First-principles data

| Crystal | Symmetry | Case | Theory | Remark | Result |
|---|---|---|---|---|---|
| FeBi2SnO6 | R3, #146 | - | DFT (PBE) | - | net magnetization 0.40 μB per atom |
| Nb3MoRu5Co3 | Pmm2, #25 | - | DFT (PBE) | - | theoretical E_g 0.00 eV |
| Mo2GeSi3 | Aem2, #39 | - | DFT (PBEsol) | - | theoretical E_g 0.00 eV |
| GaAl2B3N6 | Amm2 | at 4 GPa | PBE+D3(BJ) | - | volume per atom 10.4 Å³ per atom |
| LaTiAl2O6 | I-42m, #121 | at a pressure of 1.5 GPa | r2SCAN meta-GGA | - | hole eff. mass (directional harmonic avg.) 1.918 m_e; max. atomic spin moment m_s 0.744 μ_B |
| Mn5NiSnGe | Amm2, #38 | - | TPSS | - | electronic DOS in a window of about ±0.2 eV centered on the Fermi energy 0.780 states/eV per atom; spin polarization P close to the Fermi level 3.50 %; max. atomic spin moment m_s 2.079 μ_B |
| BaSrTi2O6 | Amm2, #38 | +3% isotropic strain within the (001) plane | DFT (PBE) | - | E_strain 20.60 meV/atom; average in-plane stress (tensile positive) 8.258 GPa |
| Ru3Co4Ni | Amm2, #38 | - | DFT (PBEsol) | - | crystal density 10.76 g/cm^3; mean NN distance 2.488 Å; length of lattice vector a 4.065 Å; cell length b 5.124 Å; lattice constant c 8.855 Å; mean distance between the ruthenium site and the 12 closest atoms 2.545 Å |
| Au2In6Sn | P-3m1, #164 | ordered P3m1 structure with 33% unlike-atom pairs | DFT-LDA | doubtful: it includes the strain energy of another functional's geometry | ΔE_f -0.16 eV atom⁻¹ |
| Ba2RuTaO6 | Fm-3m | - | MACE-MPA-0 (machine-learned potential) | - | bulk modulus B 162 GPa |
| PbHfO2S | P4/mmm, #123 | at a pressure of 3 GPa | DFT (PBEsol) | - | volume per atom 16.8 Å³ per atom |
| ZrRuC | P-62m, #189 | +2.4% isotropic strain within the (11-20) plane | r2SCAN meta-GGA | - | electronic DOS in a window of about ±0.2 eV centered on the Fermi energy 0.442 states/eV per atom |
| TiHf2S4Se2 | - | two-dimensional structure | DFT (PBE) | doubtful | electron band mass 0.46 m_e |
| RuGe | P63/mmc, #194 | - | DFT (PBEsol) | - | crystal density 7.953 g/cm^3; mean NN distance 2.399 Å; length of lattice vector a 4.156 Å; lattice constant c 4.850 Å; shortest interatomic distance involving Ru 2.399 Å |
| CaMgCd2Cl8 | P2/m, #10 | sheared by +3.38% between the [010] and [100] axes | HSE06@PBE | - | theoretical E_g 5.12 eV |
| YScIn2N4 | Pmm2 | +1.6% uniaxial strain along [100] | mBJ | - | electron band mass 0.26 m_e |
| NbAg | P4/mmm | - | r2SCAN meta-GGA | - | volume per atom 17.3 Å³ per atom |
| Ge | P43212 | - | r2SCAN meta-GGA | - | total energy per atom referenced to the hexagonal diamond (lonsdaleite) phase 151.1 meV/atom |
| HfZrNb2O8 | Pmm2, #25 | +0.5% isotropic strain within the (001) plane | PW91 | doubtful: the average over energy may be far from the value at the Fermi level itself, and can even change the other way | electronic DOS in a window of about ±0.4 eV centered on the Fermi energy 0.498 states/eV per atom |
| La2YLuO6 | Pm, #6 | - | SevenNet-l3i5 (machine-learned potential) | without LO-TO splitting | highest Γ-point phonon frequency 539 cm⁻¹ |
| IrNiGe2 | Pmn21, #31 | -0.5% isotropic strain within the (001) plane | DFT (PBE) | - | electronic DOS in a window of about ±0.2 eV centered on the Fermi energy 0.190 states/eV per atom; E_strain 0.616 meV/atom; average in-plane stress (tensile positive) -1.256 GPa |
| Mg2GeSiO6 | R3, #146 | ordered R3 structure with 75% unlike-atom pairs | DFT (PBEsol) | doubtful: it includes the strain energy of another functional's geometry | energy measured from that of the R3 ordering with an unlike-pair fraction of 25% 74.14 meV/atom |
| Ca4Bi2PN | Amm2 | - | DFT (PBE) | - | electronic DOS in a window of about ±0.2 eV centered on the Fermi energy 0.210 states/eV per atom |
| PbSnO2Se | I4mm | - | DFT (PBE) | - | volume per atom 19.0 Å³ per atom |